Calculated properties

PET-MAD-S 1.6 (machine-learned potential) gives tetragonal Ca$_6$MgCd$_3$Al$_2$ (space group I4mm) a G$_{VRH}$ of 18.79 GPa, a modulus of elasticity (Hill average) of 47.28 GPa, a maximum phonon frequency at Γ (simulation cell) of 219.4 cm^-1, a mixing energy relative to Ca$_3$Mg$_2$Al and Ca$_3$Cd$_2$Al in the P4/mmm structure of 2.345 meV per atom, a Poisson's ratio (Hill) of 0.259 and a v$_L$ (polycrystal) of 4.184 km s⁻¹.